Simulation summary

At the PBE level, GeSi2N4 (P21/m) (+1.6% biaxial strain in the (001) plane, other dimensions held) (remark: doubtful) shows an elastic strain energy of 8.154 meV per atom.
According to GFN1-xTB (tight binding), orthorhombic Al1 Ga5 P6 (C222) ((001) biaxial strain, ε = +2.4%) has an elastic strain energy of 8.021 meV per atom and an average in-plane stress (tensile positive) of 2.340 GPa.
According to PET-OMat-S (machine-learned potential), orthorhombic Co1 Ni2 Pd1 (Pmm2) ((010) biaxial strain, ε = -2.4%) has an elastic strain energy of 15.93 meV per atom and an average in-plane stress (tensile positive) of -9.463 GPa.
At the PBEsol level, trigonal magnesium germanium nitride (MgGeN2) (P3m1) (uniaxial [0001] strain of +3%) shows an elastic strain energy of 8.246 meV per atom and a uniaxial stress (+ tensile, − compressive) of 7.388 GPa.